## Li₂Cu₃SbO₈ in R-3
r²SCAN results
O 2p orbital occupancy per atom: 5.0
barycentre of the filled part of the O 2p band referenced to the valence band edge Ev: -3.05 eV

## GdCuPb in P6₃mc
r²SCAN results
NN Cu–Pb separation: 2.75 Å
NN Gd–Cu separation: 2.96 Å

## DyOs₂Si₂ in I4/mmm
r²SCAN results
ε2^inter(0.5 eV): 47
ε2^inter(0.75 eV): 33
ε2^inter(1 eV): 23
ε2^inter(1.25 eV): 17
ε2^inter(1.5 eV): 12
ε2^inter(2 eV): 7.3

## CaAg₂SbS₄ in I-4m2
r²SCAN results
E_f: -0.7 eV atom⁻¹